compound; symmetry; case; functional; remark; ΔE relative to the P1 ordered structure (58% unlike pairs) [meV atom⁻¹]
Fe2Si8As3P5; #1; ordered, space group P1, 47% unlike pairs; DFT-r2SCAN; -; 4.970
Rh8Al5Ga3; P1; P1 order with 50% unlike pairs; DFT (LDA); doubtful: it includes the strain energy of another functional's geometry; -0.268